{"compound": "Mg2CdZnO4", "space_group": "Pm", "system": "Bi_{Mg} defect (site 2 of 2), 25% Bi", "method": "PBE", "calculated width of the largest electronic gap close to E_F [eV]": 1.230, "calculated E_LUMO − E_HOMO [eV]": 0.000}
{"compound": "GeSiO4", "space_group": "C222_1", "system": "N_{O} defect (site 2 of 2), 6.25% N", "method": "PW91", "calculated width of the largest electronic gap close to E_F [eV]": 2.510, "calculated E_LUMO − E_HOMO [eV]": 1.089}
{"compound": "YNbO4", "space_group": "P2_1", "method": "PBEsol", "calculated width of the largest electronic gap close to E_F [eV]": 2.648, "calculated E_LUMO − E_HOMO [eV]": 2.648, "experiment": "YNbO4 (C2/c): optical gap 4.1 eV (absorbance spectrum)"}
{"compound": "omeiite (OsAs2)", "space_group": "Pnnm", "method": "HSE06@PBE", "calculated width of the largest electronic gap close to E_F [eV]": 1.200, "calculated E_LUMO − E_HOMO [eV]": 1.200, "experiment": "optical gap 0.9 eV (298 K, approximate, diffuse reflectance)"}
{"compound": "Sn3ZnO4", "space_group": "Pmm2", "system": "neutral Sn vacancy (site 1 of 2), 32-atom cell", "method": "PBE+D3(BJ)", "calculated width of the largest electronic gap close to E_F [eV]": 0.757, "calculated E_LUMO − E_HOMO [eV]": 0.000}
{"compound": "Ga8Se7S", "space_group": "P3m1", "system": "neutral Se vacancy (site 2 of 7), 48-atom cell", "method": "HSE06@PBE", "calculated width of the largest electronic gap close to E_F [eV]": 0.934, "calculated E_LUMO − E_HOMO [eV]": 0.934}
{"compound": "A-type Y2O3", "space_group": "P-3m1", "system": "neutral H_{i} defect, under +1% of biaxial strain in the (0001) plane, 30-atom cell", "method": "PBE", "calculated width of the largest electronic gap close to E_F [eV]": 3.881, "calculated E_LUMO − E_HOMO [eV]": 0.000, "experiment": "undoped Y2O3 (Ia-3): band gap 5.8 eV"}
{"compound": "Y2ScInN4", "space_group": "R-3m", "system": "neutral Sc_{Y} defect, 32-atom cell", "method": "HSE03", "calculated width of the largest electronic gap close to E_F [eV]": 1.642, "calculated E_LUMO − E_HOMO [eV]": 1.642}